Relaxed structures from a DFT study of randomly placed Ni atoms on Mo sites in Mo (Im-3m); 12.0 per 100 lattice sites

They can include metastable forms, forms that only their symmetry keeps from distorting, and reference structures, such as a clean host or a free molecule. Many lattices were held, and may come from another functional. Learned potentials proposed many of the starting structures, and made any amorphous part.

A periodic cell (176 Mo and 24 Ni atoms), relaxed in PBEsol with the lattice free:
200
Lattice="-3.0695 -6.1691 -12.4013 3.0748 -12.3263 6.1934 -13.8549 -1.5384 4.6592" pbc="T T T"
Mo -4.601 -7.694 -10.915
Mo -6.136 -9.244 -9.299
Mo -3.052 -9.247 -9.31
Mo -6.149 -6.149 -9.315
Mo -3.077 -6.145 -9.27
Mo -1.542 -10.809 -7.775
Mo -7.679 -7.707 -7.765
Mo -4.547 -7.72 -7.764
Ni -1.445 -13.917 -7.732
Mo -7.695 -10.801 -7.735
Mo -4.612 -10.842 -7.747
Mo -10.815 -7.76 -7.748
Mo -13.903 -7.714 -7.74
Ni -1.53 -7.73 -7.692
Mo -4.603 -4.605 -7.744
Mo -9.28 -12.352 -6.25
Mo -6.243 -15.422 -6.197
Mo -3.07 -15.381 -6.226
Mo -3.026 -12.355 -6.242
Mo -6.175 -12.322 -6.213
Mo -12.257 -9.327 -6.17
Mo -6.201 -9.253 -6.2
Mo -3.067 -9.265 -6.192
Ni -9.213 -9.246 -6.227
Mo -12.394 -6.207 -6.211
Mo -9.254 -6.243 -6.2
Mo -6.136 -6.171 -6.203
Ni -12.371 -12.358 -6.07
Mo -15.377 -9.188 -6.132
Mo -3.016 -6.136 -6.135
Mo -1.514 -13.858 -4.76
Mo -7.825 -16.942 -4.681
Mo -4.647 -16.942 -4.657
Mo -1.468 -16.934 -4.658
Mo -7.736 -13.909 -4.653
Mo -4.623 -13.863 -4.722
Mo -1.502 -10.811 -4.683
Mo -4.584 -7.704 -4.674
Mo -1.41 -7.742 -4.742
Mo -7.675 -4.625 -4.654
Mo -1.54 -4.623 -4.653
Mo -13.842 -13.905 -4.581
Mo -10.724 -13.9 -4.639
Mo -13.851 -10.77 -4.626
Mo -10.742 -10.82 -4.647
Mo -7.692 -10.813 -4.632
Mo -4.593 -10.791 -4.641
Mo -13.832 -7.726 -4.565
Mo -10.792 -7.729 -4.642
Mo -7.686 -7.703 -4.629
Mo -4.596 -4.615 -4.643
Mo -9.328 -18.472 -3.157
Mo -12.31 -12.359 -3.193
Mo -6.201 -18.519 -3.123
Mo -12.271 -15.522 -3.138
Mo -6.242 -15.42 -3.089
Mo -3.097 -15.399 -3.13
Mo -0.017 -15.318 -3.106
Mo -9.237 -12.398 -3.111
Ni 0.023 -12.368 -3.132
Mo -6.126 -12.336 -3.096
Mo -2.993 -12.309 -3.107
Mo -9.245 -9.247 -3.137
Mo -6.14 -9.234 -3.093
Mo -3.035 -9.174 -3.107
Ni -3.043 -6.283 -3.141
Mo -15.402 -6.186 -3.134
Mo -12.306 -6.165 -3.104
Mo -9.211 -6.11 -3.084
Mo -6.077 -6.143 -3.072
Mo -3.093 -3.135 -3.092
Mo -6.199 -3.034 -3.09
Mo -12.365 -9.28 -3.026
Ni -9.248 -15.368 -2.947
Mo -13.81 -16.955 -1.552
Mo -10.827 -17.019 -1.561
Mo -7.73 -17.004 -1.562
Mo -4.633 -16.955 -1.56
Ni -13.787 -13.872 -1.609
Mo -4.603 -13.863 -1.576
Mo -1.508 -13.823 -1.558
Mo -13.836 -10.901 -1.565
Mo -1.47 -10.78 -1.55
Ni -13.86 -7.665 -1.615
Mo -10.816 -7.708 -1.566
Mo -1.519 -4.619 -1.552
Ni -1.532 -1.502 -1.556
Mo -13.811 -19.975 -1.536
Mo -10.877 -13.881 -1.542
Mo -7.698 -13.861 -1.53
Mo -10.789 -10.802 -1.55
Mo -7.692 -10.781 -1.536
Mo -4.579 -10.767 -1.538
Mo -7.7 -7.695 -1.52
Mo -4.566 -7.688 -1.532
Mo -1.443 -7.699 -1.543
Mo -13.854 -4.658 -1.535
Mo -10.784 -4.641 -1.536
Mo -7.671 -4.622 -1.524
Mo -4.561 -4.646 -1.537
Mo -9.254 -15.42 -0.056
Ni -12.375 -9.236 -0.094
Mo -9.246 -3.039 -0.053
Mo -12.318 -15.479 -0.016
Mo -6.164 -15.43 0.041
Mo -3.078 -15.389 -0.004
Mo 0.013 -15.336 0.002
Mo -12.335 -12.314 -0.02
Mo -9.263 -12.329 0.001
Mo -6.129 -12.318 0.031
Mo -3.008 -12.296 0.046
Mo -9.304 -9.243 -0.012
Mo -6.163 -9.233 0.029
Mo -3.03 -9.182 -0.002
Mo -12.345 -6.258 0.01
Mo -0.034 -6.178 0.042
Mo -6.151 -3.077 0.017
Mo -3.049 -3.134 0.01
Mo 0.032 -3.083 0
Ni -12.292 -18.502 0.1
Ni 0.014 -12.344 0.069
Mo 0.076 -9.301 0.052
Mo -9.242 -6.15 0.056
Mo -6.093 -6.168 0.067
Ni -3.065 -6.213 0.053
Mo -7.703 -16.961 1.52
Mo -10.863 -13.855 1.546
Mo -7.72 -13.854 1.543
Mo -4.626 -13.854 1.542
Mo -10.856 -7.759 1.523
Mo -13.907 -7.741 1.535
Mo -10.82 -4.61 1.54
Mo -4.615 -4.58 1.543
Mo -4.631 -1.526 1.548
Mo -10.776 -16.945 1.565
Mo -1.545 -13.871 1.565
Mo 1.535 -13.874 1.626
Mo -13.816 -10.837 1.555
Mo -10.795 -10.751 1.605
Mo -7.715 -10.754 1.576
Mo -4.614 -10.791 1.575
Mo -1.54 -10.756 1.553
Mo -7.707 -7.672 1.589
Mo -4.602 -7.739 1.565
Mo -1.499 -7.713 1.628
Mo -13.86 -4.656 1.57
Mo -7.699 -4.65 1.59
Mo -1.515 -4.611 1.559
Mo -7.727 -1.544 1.57
Ni -9.398 -6.175 2.964
Ni -6.053 -6.177 3.049
Mo -3.119 -6.149 3.025
Mo -12.304 -15.385 3.124
Mo -9.202 -15.397 3.078
Ni -6.185 -15.443 3.106
Mo -12.316 -12.282 3.098
Mo -9.249 -12.297 3.1
Mo -0.076 -12.299 3.067
Mo -3.091 -9.306 3.099
Mo -9.309 -9.157 3.087
Mo 0.042 -9.209 3.149
Mo -12.273 -6.211 3.105
Mo 0.004 -6.178 3.133
Mo -9.275 -3.131 3.084
Mo -12.394 -3.046 3.109
Mo -6.122 -12.347 3.164
Ni -3.062 -12.309 3.179
Ni -12.332 -9.237 3.19
Mo -6.185 -9.182 3.178
Mo -6.168 -3.154 3.167
Mo -7.752 -13.861 4.633
Mo 1.622 -10.762 4.641
Mo -7.746 -10.735 4.647
Mo -4.535 -7.673 4.642
Ni -1.635 -7.69 4.641
Mo -7.792 -7.557 4.564
Mo -7.776 -4.72 4.6
Mo -4.58 -13.895 4.662
Mo -1.471 -13.872 4.664
Mo -10.836 -13.826 4.658
Ni -10.715 -10.764 4.705
Mo -4.681 -10.768 4.688
Mo -1.52 -10.714 4.665
Mo -10.775 -7.707 4.69
Mo -10.743 -4.634 4.659
Ni -6.185 -9.091 6.031
Ni -6.187 -12.442 6.139
Mo -3.148 -12.324 6.143
Mo -9.258 -15.412 6.185
Mo -12.287 -12.286 6.235
Mo -9.15 -12.306 6.23
Mo -0.007 -12.308 6.184
Mo -12.297 -9.215 6.208
Mo -9.16 -9.114 6.189
Mo -12.222 -6.149 6.214
Mo -10.81 -13.861 7.722
Mo -10.715 -10.763 7.665
Mo -7.587 -10.694 7.656
Mo -7.713 -13.891 7.753
Ni -9.208 -12.297 9.165

A periodic cell (176 Mo and 24 Ni atoms), relaxed in PBEsol with the lattice free:
200
Lattice="0.0042 -6.1737 -12.363 -12.3676 -6.1707 3.0935 -6.1692 12.3221 -6.1669" pbc="T T T"
Ni -7.722 4.56 -16.985
Mo -12.414 3.092 -15.46
Mo -15.441 0.048 -15.445
Mo -6.123 3.038 -15.419
Mo -9.28 3.054 -15.39
Mo -6.183 6.146 -15.379
Mo -7.715 4.601 -13.967
Mo -17.059 -1.555 -13.892
Mo -10.795 -1.587 -13.947
Mo -7.711 -1.58 -13.856
Mo -4.629 -1.572 -13.876
Mo -13.893 -1.55 -13.909
Mo -17 1.51 -13.886
Mo -13.889 1.535 -13.884
Mo -10.814 1.525 -13.912
Mo -7.714 1.51 -13.889
Mo -4.621 1.52 -13.882
Mo -4.629 4.609 -13.891
Mo -10.814 4.67 -13.897
Mo -0.022 -6.18 -12.352
Ni -15.424 -3.076 -12.376
Mo -15.445 -0.072 -12.351
Mo -9.266 0.021 -12.355
Mo -15.437 3.08 -12.399
Ni -9.282 3.092 -12.355
Ni -6.194 6.172 -12.355
Mo -15.427 -6.14 -12.345
Mo -6.161 -3.18 -12.334
Mo -12.402 -3.109 -12.348
Mo -9.264 -3.124 -12.286
Mo -3.071 -3.112 -12.32
Mo -12.353 -0.014 -12.35
Mo -6.17 -0.044 -12.327
Mo -3.071 -0.023 -12.35
Mo -12.306 3.085 -12.346
Mo -6.216 3.108 -12.34
Mo -9.177 6.078 -12.346
Mo -6.174 9.174 -12.339
Mo -10.763 -7.739 -10.893
Mo -4.606 -7.754 -10.809
Mo -13.889 -7.728 -10.787
Mo -7.732 -7.726 -10.816
Mo -10.807 -4.657 -10.819
Mo -1.552 -4.673 -10.806
Mo -7.713 -4.611 -10.756
Mo -10.809 -1.56 -10.825
Mo -4.626 -1.559 -10.758
Mo -1.554 -1.535 -10.754
Mo -17.018 1.533 -10.807
Mo -10.809 1.529 -10.814
Mo -7.693 1.491 -10.809
Mo -4.576 1.512 -10.793
Mo -13.911 1.553 -10.802
Mo -10.817 4.638 -10.766
Mo -7.69 4.59 -10.792
Mo -4.571 4.596 -10.799
Mo -7.74 7.697 -10.81
Mo -13.904 -4.643 -10.727
Mo -4.604 -4.639 -10.74
Mo -7.698 -1.622 -10.734
Mo -13.895 -1.538 -10.738
Mo -13.918 4.666 -10.725
Mo -12.3 -9.255 -9.268
Mo -12.346 -6.188 -9.268
Mo -9.274 -6.174 -9.278
Mo -3.093 -6.167 -9.286
Mo -6.189 -6.129 -9.328
Mo -15.454 -3.093 -9.295
Mo -12.33 -3.079 -9.257
Mo -15.522 0.015 -9.275
Mo -9.244 3.046 -9.348
Mo -15.462 3.096 -9.271
Mo -6.166 6.145 -9.301
Mo -12.362 6.247 -9.265
Mo -6.188 9.246 -9.265
Ni -9.273 -9.243 -9.172
Ni -9.357 -3.079 -9.209
Mo -3.252 -3.036 -9.162
Mo -9.278 -0.09 -9.249
Mo -6.201 -0.097 -9.206
Mo -3.124 -0.059 -9.237
Mo -12.366 0.037 -9.244
Mo -6.154 3.028 -9.244
Mo -12.355 3.143 -9.242
Mo -9.252 6.168 -9.236
Ni -6.043 -3.081 -9.144
Ni -10.734 4.603 -7.818
Ni -14.016 4.666 -7.762
Mo -10.83 -7.7 -7.719
Mo -7.717 -7.671 -7.699
Ni -4.606 -4.753 -7.668
Ni -13.931 -4.687 -7.714
Mo -10.881 -4.632 -7.738
Mo -7.672 -4.586 -7.733
Mo -1.629 -4.564 -7.743
Mo -7.722 -1.568 -7.695
Ni -1.424 -1.563 -7.716
Ni -13.928 -1.456 -7.727
Mo -10.88 -1.502 -7.694
Mo -4.659 1.446 -7.698
Mo -16.993 1.544 -7.706
Mo -7.73 1.503 -7.715
Mo -13.903 1.568 -7.72
Mo -10.802 1.622 -7.716
Mo -7.781 4.578 -7.723
Mo -4.648 4.586 -7.711
Mo -16.925 4.664 -7.712
Mo -10.825 7.648 -7.728
Mo -7.742 7.674 -7.719
Mo -4.64 7.693 -7.702
Ni -4.708 -1.465 -7.625
Mo -12.393 -9.272 -6.181
Mo -12.361 -6.175 -6.183
Mo -6.189 -6.158 -6.187
Mo -9.269 -6.141 -6.193
Mo -15.418 -3.117 -6.206
Mo -12.392 -3.084 -6.221
Mo -9.289 -3.068 -6.229
Mo -6.185 -3.08 -6.241
Mo -3.126 -3.058 -6.203
Mo -15.445 0.007 -6.162
Mo -12.328 0.048 -6.167
Mo -9.214 0.008 -6.155
Mo -3.133 -0.033 -6.202
Mo -3.071 3.049 -6.189
Mo -12.336 3.142 -6.201
Mo -9.289 3.152 -6.176
Mo -12.206 6.093 -6.225
Ni -9.296 6.108 -6.158
Mo -6.239 6.118 -6.182
Mo -15.417 6.266 -6.17
Mo -9.303 9.159 -6.166
Mo -6.179 9.219 -6.17
Ni -6.284 -0.049 -6.109
Mo -6.185 2.999 -6.109
Mo -15.436 3.116 -6.135
Mo -13.93 -4.701 -4.686
Mo -10.845 -4.604 -4.678
Mo -4.647 -4.622 -4.749
Mo -7.729 -4.472 -4.658
Mo -13.892 -1.561 -4.694
Mo -4.672 -1.556 -4.73
Mo -1.546 -1.539 -4.678
Mo -13.851 4.657 -4.691
Mo -10.856 7.636 -4.65
Mo -10.864 -7.706 -4.626
Ni -7.712 -1.647 -4.604
Mo -10.749 -1.517 -4.593
Mo -7.711 1.467 -4.612
Mo -4.614 1.5 -4.621
Mo -13.898 1.556 -4.632
Mo -10.773 1.602 -4.612
Mo -16.98 4.629 -4.623
Mo -7.772 4.597 -4.628
Mo -4.623 4.601 -4.629
Mo -13.915 7.742 -4.64
Mo -7.748 7.723 -4.611
Mo -4.643 7.687 -4.612
Ni -10.778 4.583 -4.525
Ni -9.283 -3.106 -3.151
Mo -12.372 -6.158 -3.084
Mo -9.288 -6.033 -3.117
Mo -12.307 -3.088 -3.124
Ni -6.057 -3.094 -3.12
Mo -3.174 -3.088 -3.113
Mo -6.165 -0.052 -3.061
Mo -15.446 -0.011 -3.081
Mo -12.318 -0.018 -3.11
Mo -9.211 -0.033 -3.083
Mo -3.098 -0.016 -3.106
Mo -12.334 3.07 -3.088
Ni -6.214 3.108 -3.111
Mo -3.109 3.089 -3.081
Mo -6.167 6.07 -3.079
Mo -12.353 6.174 -3.107
Mo -9.25 6.157 -3.126
Mo -9.165 3.043 -3.046
Mo -15.44 3.092 -3.019
Mo -7.799 -1.647 -1.678
Mo -7.697 -4.652 -1.567
Mo -10.777 -4.506 -1.57
Mo -13.849 -1.553 -1.556
Ni -10.771 -1.578 -1.587
Mo -4.649 -1.549 -1.559
Mo -13.885 -4.63 -1.548
Mo -1.564 -1.555 -1.511
Mo -13.892 1.52 -1.516
Mo -10.788 1.473 -1.527
Mo -7.682 1.48 -1.505
Mo -4.63 1.523 -1.534
Mo -1.533 1.528 -1.529
Mo -6.248 -3.029 -0.069
Mo -12.351 -6.159 0
Mo -12.319 -3.092 -0.009
Ni -9.24 -3.069 -0.013
Mo -9.166 -0.091 -0.017
Ni -6.199 -0.063 0.028
Mo -12.318 -0.035 -0.01
Mo -3.157 -0.028 0.006
Mo -10.795 -4.583 1.547

A periodic cell (176 Mo and 24 Ni atoms), relaxed in PBEsol with the lattice free:
200
Lattice="-0.0032 12.3309 6.161 -0.0015 6.1814 -12.3539 -15.4516 0.0039 0.0001" pbc="T T T"
Ni -12.34 6.204 -12.296
Mo -9.283 6.197 -12.344
Ni -13.961 7.744 -10.781
Mo -1.523 7.715 -10.802
Ni -7.618 7.806 -10.829
Mo -4.725 7.756 -10.815
Mo -10.774 7.745 -10.729
Mo -12.359 6.159 -9.369
Mo -15.443 6.164 -9.268
Mo -9.257 6.203 -9.28
Mo -6.185 6.239 -9.273
Mo -3.107 6.183 -9.278
Mo -12.328 9.289 -9.265
Mo -9.211 9.341 -9.269
Mo -3.134 9.251 -9.275
Mo -0.016 9.273 -9.254
Mo -6.225 12.282 -9.298
Ni -6.141 9.266 -9.153
Mo -15.443 12.409 -9.239
Mo -12.317 12.355 -9.192
Mo -13.847 7.725 -7.783
Mo -7.781 7.738 -7.757
Ni -7.685 13.922 -7.759
Mo -4.672 13.867 -7.78
Mo -13.899 4.63 -7.738
Mo -10.825 4.648 -7.723
Mo -4.638 4.635 -7.743
Mo -1.554 4.638 -7.725
Mo -7.738 4.654 -7.738
Ni -10.851 7.684 -7.706
Mo -4.634 7.744 -7.698
Mo -1.53 7.728 -7.676
Mo -13.926 10.829 -7.711
Mo -10.806 10.789 -7.682
Mo -7.699 10.86 -7.717
Ni -4.578 10.852 -7.715
Mo -1.623 10.866 -7.725
Mo -13.932 13.906 -7.67
Mo -10.794 13.911 -7.67
Ni -1.604 13.911 -7.75
Mo -9.3 12.339 -6.27
Mo -0.094 15.439 -6.287
Mo -12.445 3.114 -6.179
Mo -9.276 3.113 -6.17
Mo -0.006 6.103 -6.184
Mo -12.381 6.19 -6.201
Mo -9.269 6.182 -6.182
Mo -6.171 6.185 -6.188
Mo -12.381 9.335 -6.178
Mo -9.268 9.289 -6.195
Mo -6.179 9.267 -6.238
Mo -3.107 9.259 -6.184
Mo -0.003 9.255 -6.183
Mo -15.415 12.347 -6.192
Mo -6.214 12.336 -6.222
Ni -12.399 12.425 -6.155
Mo -3.088 12.422 -6.192
Mo -12.372 15.36 -6.161
Mo -6.139 15.438 -6.203
Ni -3.127 15.386 -6.226
Mo -9.268 15.461 -6.223
Mo -15.425 18.495 -6.193
Mo -3.099 6.159 -6.138
Mo -13.968 7.741 -4.653
Mo -10.834 7.748 -4.698
Ni -1.551 7.725 -4.651
Mo -7.734 10.825 -4.655
Mo -4.637 10.798 -4.705
Mo -1.551 10.765 -4.652
Ni -10.717 13.86 -4.7
Mo -7.793 13.913 -4.715
Mo -4.667 13.879 -4.664
Mo -1.502 13.886 -4.699
Ni -14.03 14.002 -4.67
Mo -13.935 16.938 -4.656
Mo -7.714 17.03 -4.672
Mo -4.634 16.986 -4.712
Mo -1.553 16.96 -4.683
Mo -13.923 4.639 -4.611
Mo -10.817 4.635 -4.635
Mo -7.704 4.627 -4.623
Mo -4.636 4.568 -4.643
Mo -1.572 4.674 -4.621
Mo -7.71 7.721 -4.648
Mo -4.581 7.704 -4.599
Mo -13.911 10.88 -4.621
Mo -10.827 10.883 -4.636
Mo -10.82 16.935 -4.638
Mo -12.343 12.452 -3.248
Mo -3.111 15.415 -3.183
Mo -12.362 3.081 -3.079
Mo -9.249 3.08 -3.078
Mo -3.092 3.109 -3.075
Mo -0.015 3.062 -3.149
Mo -12.37 6.19 -3.083
Mo -9.254 6.185 -3.081
Mo -6.116 6.154 -3.104
Ni -3.111 6.199 -3.097
Mo -0.05 6.159 -3.087
Mo -0.021 9.247 -3.057
Mo -12.369 9.307 -3.098
Mo -9.271 9.279 -3.102
Mo -6.173 9.267 -3.134
Mo -15.444 12.339 -3.113
Mo -6.204 12.346 -3.102
Mo -3.102 12.331 -3.124
Mo -9.302 12.368 -3.113
Mo -12.315 15.403 -3.145
Mo -9.318 15.42 -3.121
Mo -6.215 15.442 -3.125
Mo -0.023 15.421 -3.056
Mo -6.166 3.043 -3.023
Mo -3.101 9.249 -3.05
Mo -4.616 1.471 -1.602
Mo -4.617 4.656 -1.558
Mo -10.807 7.741 -1.552
Ni -4.646 7.687 -1.571
Mo -1.561 7.693 -1.597
Mo -4.641 10.756 -1.569
Mo -1.57 10.772 -1.571
Mo -10.832 10.884 -1.552
Mo -13.856 13.876 -1.616
Mo -7.791 13.877 -1.574
Mo -1.553 13.875 -1.588
Mo -13.91 1.529 -1.483
Mo -7.708 1.532 -1.472
Mo -1.55 1.513 -1.545
Mo -10.797 1.554 -1.514
Mo -13.911 4.614 -1.525
Mo -10.809 4.635 -1.535
Mo -7.727 4.619 -1.535
Mo -1.555 4.636 -1.537
Mo -13.925 7.713 -1.543
Mo -7.658 7.703 -1.525
Mo -13.916 10.819 -1.546
Mo -7.726 10.788 -1.547
Mo -4.66 13.867 -1.526
Ni -10.789 13.904 -1.44
Ni -6.09 3.12 -0.089
Mo -3.091 6.216 -0.061
Mo -6.165 0.037 -0.032
Mo -12.334 3.007 0.017
Mo -9.21 3.102 0.029
Mo -3.158 3.084 -0.009
Mo -0.011 3.068 -0.025
Mo -12.346 6.146 0.029
Mo -6.166 6.101 0.003
Mo -0.014 6.172 0.006
Mo -9.254 9.239 -0.008
Mo -6.101 9.234 -0.014
Ni -3.119 9.21 0.003
Mo -12.391 9.268 0.001
Mo -12.387 12.349 -0.017
Mo -9.259 12.328 0.019
Mo -6.186 12.321 0.024
Mo -3.106 12.26 -0.028
Mo -0.024 12.384 -0.013
Ni -15.449 15.402 -0.002
Mo -6.197 15.407 -0.02
Mo -3.043 15.407 -0.048
Mo -9.25 6.159 0.074
Mo -0.064 9.263 0.051
Mo -1.556 4.617 1.548
Mo -4.643 7.696 1.5
Mo -7.707 10.756 1.548
Mo -1.588 10.784 1.534
Mo -13.92 13.864 1.545
Mo -10.802 13.877 1.5
Ni -4.619 13.881 1.511
Mo -1.616 13.871 1.529
Mo -7.653 4.52 1.556
Mo -13.901 4.576 1.557
Mo -10.792 4.625 1.573
Mo -4.64 4.608 1.598
Mo -13.92 7.682 1.57
Mo -10.816 7.724 1.571
Mo -7.71 7.674 1.6
Mo -1.553 7.677 1.55
Mo -13.93 10.782 1.556
Mo -10.825 10.799 1.55
Mo -4.645 10.824 1.565
Mo -7.667 13.873 1.555
Mo -3.111 6.17 3.026
Mo -6.146 9.244 3.039
Mo -3.074 9.226 3.006
Ni -9.276 6.153 3.064
Mo -9.273 9.204 3.085
Mo -12.421 9.257 3.115
Ni -0.006 9.255 3.109
Mo -12.345 12.325 3.148
Mo -9.207 12.312 3.099
Ni -6.172 12.325 3.062
Mo -3.095 12.305 3.073
Mo -0.011 12.268 3.086
Mo -7.644 10.742 4.615
Mo -10.812 10.787 4.644
Ni -4.64 10.77 4.598
Mo -1.665 10.753 4.592
Mo -13.929 10.778 4.676
Mo -3.092 12.309 6.149
